Calculated properties

When a bilayer of α-In2Se3-type Ga2Te3 (fourfold side up) on α-In2Se3-type Ga2Te3 (fourfold side down) in AbBcA CaBbC stacking (bottom-up stacking notation, uppercase anions) is calculated with rev-vdW-DF2 (remark: not checked against measurements; rough, as the gap is nearly or fully closed; a layer's own planes slip at some shifts, so it may keep its form only by symmetry), the interlayer shear mode of rigid layers is 12.1 1/cm and the rigid-layer LBM frequency is 21.5 1/cm.
When an O atom (bonded to 2 Ga and 1 Zn at 1.81 to 2.01 Å) in amorphous oxide with a metal composition of In:Ga:Zn = 1:3:2 (quenched structure 6, no defects) is calculated with r²SCAN (remark: such values missed their lab check; a learned potential made the glass), the C_Q(¹⁷O) is 6.20 MHz and the asymmetry parameter of the nuclear quadrupole interaction is 0.50.
We ran harmonic transition-state theory on r²SCAN+rVV10//rev-vdW-DF2 on the reaction Rh(MeCp)(chd)* + O* → Rh(chd)* + cyclo[C(CH3)(O)CHCHCHCH]* on Rh(211) (chd: 1,3-cyclohexadiene) (remark: the same calculation in rev-vdW-DF2 missed its lab check on barriers; an adsorbate's ring lies on the surface, and has nearly left its metal; the barrier may be too low, as DFT didn't follow the whole path; only an estimate, as no saddle converged; the slab's lower magnetic state isn't used) and found that its log₁₀(k1/s⁻¹), forward step, per site with θ = 1 for each adsorbed reactant, T = 200 °C is -0.3, its log₁₀(k1/s⁻¹), forward step, per site with θ = 1 for each adsorbed reactant, T = 300 °C is 2.0 and its log₁₀(k1/s⁻¹), forward step, per site with θ = 1 for each adsorbed reactant, T = 400 °C is 3.6.
When N-covered Mo(211) at a coverage of 2.1 N atoms/nm², starting from the clean surface (simulation cell with a 0.97 nm² cross-section parallel to the surface) is calculated with r²SCAN+rVV10 (remark: its electronic state is in doubt; r2SCAN+rVV10's magnetism here may be an artefact; this method missed its lab check on level shifts), the work function is 4.26 eV and the Φ(modified) − Φ(unmodified) is 0.07 eV.
We ran r²SCAN on an O atom (bonded to 4 Zn; 3.11 Å from the defect) at an O vacancy (charge +2; the missing O was bonded to 2 Ga and 2 Zn; nearest metals Zn at 2.1 Å, Ga at 2.2 Å, Ga at 2.5 Å, Zn at 2.6 Å and Zn at 3.1 Å) in a-GaZnO (Ga:Zn = 1:2) (remark: such values missed their lab check; a learned potential made the glass; includes a lasting rearrangement of the glass) and found that its C_Q(¹⁷O) is 1.93 MHz and its asymmetry parameter of the nuclear quadrupole interaction is 0.32.
We ran HSE06 on the (Cl_O + H_i) complex in monoclinic zirconia (space group P21/c) (charge -1, spin 1/2, on the O site with 3 Zr at a mean 2.09 Å, about C1 symmetry, nucleus: Cl with 1 H at 2.42 Å, 4 Zr at 2.44 to 2.85 Å and 3 O at 2.55 to 2.77 Å, part of the defect, 2.47 Å from the atom with the most spin) (remark: the isotropic part lacks core polarization; in a test radical the isotropic part was over 25% off the all-electron value) and found that its a_iso(³⁵Cl) is -4.21 MHz and its ³⁵Cl dipolar hyperfine constant T (A∥ = a_iso + 2T) is -0.66 MHz.
We ran harmonic transition-state theory on rev-vdW-DF2 on the reaction Al(CH3CH(CH2)CH3)(hfac)* → Al(CH3CH(CH2)CH3)* + hfac* on Al/Cu-terminated θ-CuAl2(101) (hfac: hexafluoroacetylacetonate) (remark: this method missed its lab check on barriers; the surface itself rearranges; the saddle has no imaginary mode on a rigid slab) and found that its 300 °C reverse rate constant per site at unit coverages, log10(k/s⁻¹) is 9.3.
When one niobium atom on an unsupported 1H-phase MoSe2 monolayer with one selenium vacancy on the upper side (initial adsorption site, atom arriving from below) is calculated with r²SCAN+rVV10, the atoms-in-molecules (AIM) charge on Nb is 0.98 e, the Hirshfeld magnetic moment of Nb is 2.68 Bohr magnetons, the net magnetic moment (spin) is 5 Bohr magnetons, the shortest Nb-Se distance is 2.51 Å and the shortest Nb-Mo distance is 3.05 Å.
When Ce(C2F3O2)(H2O)8²⁺ (aq) (tricapped trigonal prismatic, doublet, ligand bound by 1 carboxyl O; ligand, in any protonation state: trifluoroacetate) is calculated with ωB97M-V/SMD//B3LYP-D4 with no outer waters, the WBI of the Ce–O bond to the ligand's carboxyl group is 0.30, the lowest Ce–H2O bond order (Wiberg) is 0.28 and the maximum Ce–OH₂ Wiberg bond index is 0.30.
When the reaction 6 Al(CH3CH(CH2)CH3)3(g) + 1/2 [ScCl3]2(g) → Al3Sc(s) + 3 Al(CH3CH(CH2)CH3)2Cl(g) + 12 CH3C(CH2)CH3(g) + 6 H2(g) is calculated with CCSD(T) with measured sublimation enthalpies and rev-vdW-DF2's formation energy of the solid, the ΔH_298K for the reaction is 7.42 eV.
When the etch step (*N)2SiF2 + ClF3(g) → (*N)SiF3 + *N(ClF2) (ClF3 breaking the Si-N back bond; once the site has reacted with 1 HF) on Si3N4 (amorphous, surface F: 4.3 nm⁻², surface NH: 4.3 nm⁻²) (1.16 nm² slab cell, reaction at the Si with starting bonds of 1.58 and 1.58 Å to F and 1.72 and 1.74 Å to N, of which the 1.72 Å one is cleaved) is calculated with HSE06-D3(BJ)//r²SCAN+rVV10 (remark: not checked against measurements; its edge-sharing tetrahedra may be unusually reactive; one patch of a glass that a learned potential made; one site of one small amorphous model; the surface is metastable, as it has a lower form), the product energy minus the sum of the isolated reactant energies is -2.02 eV.
We ran ωB97M-V//ωB97X-D3(BJ) on the gas-phase dissociation BMe3(thf) → BMe3 + THF (thf: tetrahydrofuran) (remark: not checked against measurements) and found that its 0 K bond dissociation energy is 0.30 eV.
As measured, Ni (Fm-3m) has a work function of 4.91 eV (mean of literature values). When a cubic nickel(701) slab (space group Fm-3m) (non-reconstructed, misoriented from the (100) plane) is calculated with LDA on rescaled PBEsol geometries (remark: not checked against measurements), the work function φ is 5.17 eV.
We ran DD-r²SCAN on the (V_O + H_i) complex in ordered Hf0.5Zr0.5O2 (space group Pc) (1Hf+2Zr-coordinated O site (mean 2.11 Å), net spin polarization 0 μB in the +1 charge state and 1 μB in the 0 charge state) (remark: one charge is never the lowest (negative U)) and found that its mass-weighted structural difference ΔQ = (Σ mi ΔR_i²)^½ between charge states +1 and 0 is 2.23 amu^½ Å and its max. atomic displacement, +1/0 is 0.18 Å.
When the (C_Si + Mg_Si) complex in 4H-silicon carbide (4H, q = -1, S = 1/2, Si(k)–Si(k) sites, approx. C1 symmetry) is calculated with PBEsol on HSE06 geometries, the net unpaired spin on all carbon atoms combined is 0.88 electrons, the net unpaired spin on all magnesium atoms combined is 0.05 electrons and the net unpaired spin on all silicon atoms combined is 0.06 electrons.
When the surface reaction CH3C(CH2)(CH3)NH2_ads → CH3C(CH)(CH3)NH2_ads + H_ads on single-crystal W(110) is calculated with rev-vdW-DF2 (remark: not checked against measurements), the reaction energy E_rxn, non-interacting separate adsorbates is -0.73 eV.
We ran r²SCAN+rVV10 on an α-In2Se3-type AlInTe3 monolayer ordered Te-Al-Te-In-Te upward (polar form with its fourfold metal at the bottom, uniform polarization reversal at fixed lattice, starting from fourfold metal below and sixfold above, s = path length over all atoms) (remark: not checked against measurements) and found that its E(s) − E(0) at s = 0.36 Å is 5.3 meV per 5-atom cell, its E(s) − E(0) at s = 0.82 Å is 23.8 meV per 5-atom cell, its E(s) − E(0) at s = 1.31 Å is 55.2 meV per 5-atom cell, its E(s) − E(0) at s = 1.71 Å is 86.6 meV per 5-atom cell, its E(s) − E(0) at s = 2.19 Å is 121.8 meV per 5-atom cell and its E(s) − E(0) at s = 2.62 Å is 145.7 meV per 5-atom cell.
When the (Hf_Al + Hf_Al) complex in aluminum nitride (minimum-energy configuration at every charge state) is calculated with DD-r²SCAN (remark: not checked against measurements), the algebraically smallest eigenvalue of Pij, the elastic dipole tensor, in the -1 charge state with EF at the valence-band edge (positive if the crystal expands) is 15.1 eV, the median eigenvalue of Pij for q = -1 and EF = Ev (positive = lattice expansion) is 34.5 eV and the largest principal value of the elastic dipole tensor in charge state -1 with the Fermi level at the VBM (positive for lattice expansion) is 37.6 eV.
We ran r²SCAN+rVV10 on rescaled rev-vdW-DF2 geometries on Mo/Si-terminated tetragonal MoSi2(110) with one Mo atom at 0.1 Å depth replaced by Ti (remark: the same calculation in rev-vdW-DF2 missed its lab check on pure metals) and found that its energy to replace one molybdenum atom with titanium using the elemental solids as reservoirs is -0.43 eV and its solute segregation energy (zero at the corresponding site 4.6 Å deep, negative where this site is more stable) is -0.87 eV.
When the (Ca_Ga + Mn_Ga) complex in gallium nitride (minimum-energy configuration at every charge state) is calculated with HSE06 (remark: not checked against measurements), the relaxation volume in charge state +1 with the Fermi level at the valence band maximum is 9.2 Å3, the relaxation volume (charge state +1, electron reservoir at the CBM) is 15.3 Å3, the formation energy shift per percent of tensile biaxial (001) strain, q = +1, at EF = EV is -228 meV/%, the minimum ∂E_form/∂ε over orientations, uniaxial tension along [100] with lateral relaxation, charge state +1, Fermi level at Ev is -83 meV/% and the max ∂E_form/∂ε for [100] uniaxial stress, tension positive, maximum taken over orientations, charge state q = +1, εF = VBM is -66 meV/%.
When a Ga atom (bonded to 4 O at 1.80 to 1.85 Å) in amorphous oxide with a metal composition of In:Ga:Zn = 3:1:1 (quenched structure 5, no defects) is calculated with HSE06 on r²SCAN geometries (remark: such values missed their lab check; a learned potential made the glass), the ⁷¹Ga quadrupolar coupling constant C_Q is -17.3 MHz.
We ran GGA-PBEsol on NbOI2-type TaOClBr monolayer, Cl above / Br below (structure relaxed starting from a polar configuration) (remark: not checked against measurements; it has no polar well) and found that its VB edge position relative to E_vac on the upper side is -5.709 eV and its conduction band edge with respect to the vacuum level above the slab is -4.866 eV.
When a Ga atom (with a share of the trapped electrons; neighbours O at 1.96, 2.05, 2.05 and 2.16 Å; nearest metal Ga at 2.88 Å; 1.78 Å from the defect) at an O vacancy (charge 0; the missing O was bonded to 1 In and 2 Ga; nearest metals Ga at 1.8 Å, In at 1.8 Å, Ga at 2.6 Å, Ga at 3.3 Å and Ga at 3.3 Å) in amorphous oxide with a metal composition of In:Ga:Zn = 1:4:1 is calculated with r²SCAN (remark: such values missed their lab check; a learned potential made the glass), the ⁷¹Ga quadrupolar coupling constant C_Q is -6.1 MHz and the asymmetry parameter of the nuclear quadrupole interaction is 0.86.
When cyclo[C(CH3)(NCH3)N(CH3)SiH2] adsorbed on Ni/Si-terminated NiSi(010) (axes b < a < c) is calculated with RPBE//rev-vdW-DF2 (remark: the same calculation in rev-vdW-DF2 missed its lab check; a bond is so stretched that an adsorbate may be little more than its pieces; some starts fell apart, so it may be short-lived), the reaction energy of formation from gaseous CH4, NH3, SiH4 and H2 is 5.40 eV.